revTPSS predicts that Ca4Bi2O in I4/mmm has a mean electron mass of 0.20 m_e.

DFT (PBE) predicts that Ag6NbVO8 (silver niobium vanadium oxide) in C2 has a mean electron mass of 1.54 m_e.

DFT (PBEsol) gives InGaAl2As2Sb2 in Fmm2 (remark: doubtful: the gap is so narrow that the bands may be inverted) a mean electron mass of 0.12 m_e.

DFT (PBE) gives LiSbO3 in R-3 a mean electron mass of 0.44 m_e.